compound & functional & remark & log10 of an upper bound on the high-pressure rate constant in s⁻¹ (200 °C) \\
\hline
gas-phase reaction Pt(CO)3(NMe3) → Pt(CO)2(NMe3) + CO & a collision-limit estimate on ωB97M-V//PBE0-D3(BJ) & not checked against measurements & 12.0 \\